compound & space group & method & magnetization M [μ_B/atom] \\
\hline
ThSi$_2$PoO$_8$ & I$\bar{4}$m2 & r²SCAN & 0.00 \\